Calculated properties

Ta$_{10}$BiSb (C2/m) by HISS (remark: doubtful: it includes the strain energy of another functional's geometry) -> alloy formation enthalpy from the Cmmm parent compounds Ta$_5$Bi and Ta$_5$Sb 2.510 meV atom⁻¹